Relaxed structures from a DFT study of the aqueous cleavage of the Sc-O bond of ScCl2(H2O)-OSc(OH)2(H2O) (a cluster model of Sc2O3) by HF; 3 further explicit waters

They can include metastable forms and fragments. Learned potentials proposed many of the starting structures.

The reactants' complex (2 Cl, 1 F, 13 H, 8 O and 2 Sc atoms, singlet), relaxed in B3LYP-D4 in a continuum of water:
26
pbc="F F F"
O -0.531 2.185 0.564
Sc -0.441 0.314 1.601
O 1.602 0.885 2.01
O -1.07 0.29 3.413
O 0.237 -1.382 0.685
Sc 1.776 -1.705 -0.717
O -2.33 -0.128 0.657
Cl 3.212 -1.889 -2.73
Cl 2.339 -3.865 0.224
F -2.055 -0.424 -1.814
O -1.401 2.099 -1.891
O 0.21 -1.418 -2.144
O 2.816 -0.234 0.084
H 0.23 2.785 0.61
H 2.2 0.489 1.273
H -1.46 -0.423 3.937
H 3.596 0.178 -0.314
H -3.113 0.41 0.848
H -2.288 -0.266 -0.35
H 1.978 0.614 2.861
H -2.192 2.635 -2.055
H -1.702 1.151 -1.948
H -0.721 -1.025 -1.999
H 0.404 -1.386 -3.093
H -0.416 -2.101 0.678
H -0.88 2.211 -0.387

The products' complex (2 Cl, 1 F, 13 H, 8 O and 2 Sc atoms, singlet), relaxed in B3LYP-D4 in a continuum of water:
26
pbc="F F F"
O -1.617 1.653 0.404
Sc -1.407 -0.334 1.227
O 0.338 0.528 2.174
O -2.615 -0.596 2.696
O -0.278 -1.918 0.763
Sc 0.738 0.383 -2.367
O -2.653 -0.836 -0.504
Cl 1.019 0.728 -4.746
Cl 3.174 0.803 -1.812
F -1.129 -0.242 -2.5
O 2.732 -0.049 1.239
O 1.063 -1.492 -1.368
O 0.186 2.001 -1.367
H -0.908 1.855 -0.315
H 1.256 0.341 1.812
H -2.671 -1.302 3.354
H -2.477 1.885 0.02
H -2.956 -1.755 -0.567
H -2.147 -0.646 -1.344
H 0.325 1.456 2.452
H 2.89 0.252 0.317
H 3.448 0.35 1.759
H 1.981 -1.736 -1.172
H 0.521 -1.696 -0.511
H 0.334 -2.27 1.427
H 0.855 2.637 -1.074

An intermediate (2 Cl, 1 F, 13 H, 8 O and 2 Sc atoms, singlet), relaxed in B3LYP-D4 in a continuum of water:
26
pbc="F F F"
O -1.105 -0.415 -1.599
Sc 0.731 -0.74 -0.95
O 0.341 -2.603 0.149
O 1.702 0.813 -1.748
O 0.744 0.136 0.899
Sc -0.098 1.96 1.543
O 0.999 2.773 -0.196
Cl -1.233 4.171 1.723
Cl -1.389 0.733 3.318
F 1.369 2.394 2.717
O -1.523 -2.204 2.001
O -1.749 1.502 0.092
O 1.924 -2.12 -2.15
H -1.762 -1.126 -1.57
H 0.219 -3.462 -0.284
H 1.802 0.992 -2.693
H 2.362 -1.852 -2.974
H 1.297 2.079 -0.876
H 0.583 3.494 -0.692
H -0.372 -2.512 0.847
H -1.466 -1.292 2.362
H -2.413 -2.261 1.619
H -1.59 0.787 -0.599
H -2.16 2.251 -0.365
H 1.03 -0.423 1.637
H 1.758 -3.075 -2.214

An intermediate (2 Cl, 1 F, 13 H, 8 O and 2 Sc atoms, singlet), relaxed in B3LYP-D4 in a continuum of water:
26
pbc="F F F"
O 2.962 1.395 -0.31
Sc 1.039 0.315 0.067
O 0.001 2.027 -0.076
O 2.484 -1.38 0.474
O -0.511 -0.84 0.797
Sc -2.517 -1.058 0.184
O 0.809 -0.317 -1.815
Cl -4.709 -0.949 -1.023
Cl -2.355 -3.531 0.402
F -3.242 -0.797 1.96
O 1.606 0.753 2.223
O -2.435 1.146 -0.079
O -1.641 -1.153 -1.873
H 2.942 2.187 -0.871
H 0.099 2.725 0.588
H 2.601 -1.681 1.39
H -2.146 -0.748 -2.593
H 2.389 -2.185 -0.06
H 1.139 0.157 -2.591
H -1.504 1.56 -0.096
H 2.21 1.492 2.402
H -0.686 -0.813 -1.948
H -2.919 1.515 -0.833
H 0.883 0.841 2.864
H -0.245 -1.549 1.402
H 3.745 0.89 -0.584

The products' complex (2 Cl, 1 F, 13 H, 8 O and 2 Sc atoms, singlet), relaxed in B3LYP-D4 in a continuum of water:
26
pbc="F F F"
O 1.596 -0.985 -0.489
Sc 1.997 0.38 0.927
O 3.571 0.17 2.076
O 0.673 1.886 0.92
O 0.707 -0.66 2.357
Sc -2.532 -0.518 -0.058
O 3.266 1.582 -0.462
Cl -3.584 -2.75 0.072
Cl -4.573 0.77 0.412
F -1.81 -0.483 1.755
O -3.09 -0.29 -2.222
O -1.35 1.236 -0.48
O -0.839 -1.589 -0.901
H -0.894 -2.556 -0.894
H 2.868 1.93 -1.276
H -0.537 1.537 0.08
H 0.152 -1.34 -0.751
H 0.877 2.831 0.93
H 4.138 1.239 -0.716
H 4.461 0.532 1.972
H 0.915 -1.574 2.603
H -2.707 -0.914 -2.859
H -1.166 1.466 -1.403
H -4.017 -0.17 -2.482
H -0.269 -0.629 2.164
H 2.146 -1.101 -1.277

The reactants' complex (2 Cl, 1 F, 13 H, 8 O and 2 Sc atoms, singlet), relaxed in B3LYP-D4 in a continuum of water:
26
pbc="F F F"
O 2.34 -0.904 0.213
Sc 0.506 -0.362 1.274
O 1.291 0.258 2.915
O -1.603 0.012 1.768
O 0.467 1.356 0.113
Sc -0.877 1.969 -1.364
O -2.246 0.722 -0.667
Cl -2.077 2.547 -3.459
Cl -1.031 4.202 -0.414
F 1.49 -1.167 -2.15
O 0.4 -2.421 2.107
O 0.571 1.095 -2.704
O -0.486 -1.451 -0.452
H 2.851 -1.67 0.519
H -0.183 -3.085 1.706
H -1.771 0.671 2.46
H 0.154 -1.45 -1.213
H -3.142 0.666 -1.029
H -2.041 0.35 0.927
H 1.549 -0.046 3.794
H 0.359 1.104 -3.65
H 0.371 -2.569 3.066
H -1.247 -0.901 -0.744
H 0.978 0.182 -2.495
H 1.23 1.939 0.25
H 2.145 -1.046 -0.77
